Simulation summary

| formula | system | theory | remark | E<sub>seg</sub> relative to a substitutional site in bulk Rh (negative if bound) [eV] |
|---|---|---|---|---|
| fcc Rh Σ11 (113)[1-10] symmetric tilt grain boundary containing Co solute | Rh-site substitution at the loosest site, GB area per solute 0.84 nm² | r2SCAN | this method missed its lab check | 0.07 |